First-principles data

* cubic yttrium sesquioxide, Al on the Y site complexed with F on the O site, energetically preferred configuration in each charge state: DFT-HSE06 (remark: not checked against measurements) transition level above valence band (+1/0) 5.01 eV, pressure coefficient of the transition level's height above the valence band (+1/0) 17 meV/GPa, pressure coefficient of the transition level's depth below the conduction band (+1/0) 12 meV/GPa
* CH3* on hfac-precovered Ir(211) (1.6 hfac/nm²), 1.82 nm² cell, hfac: hexafluoroacetylacetonate: rev-vdW-DF2 shortest bond from adsorbate C to surface Ir 2.10 Å, shortest bond from adsorbate H to surface Ir 1.89 Å, longest C-H bond length within the adsorbate 1.19 Å